Calculated properties

crystal  space group  theory  mixing energy relative to LaGaOS2 and LaGaOSe2 in the Pbcm structure [meV per atom]
LaGaOSeS  P21/m  HSE12s+SOC  8.153